Compound  Theory  Thermal ionisation energy of the acceptor [eV]
Cu2O, doped with 10^18.5 cm⁻³ Li, grown at 1100 °C with anion share 0.3  HSE06 with PBEsol spin-orbit and vibrational shifts  0.145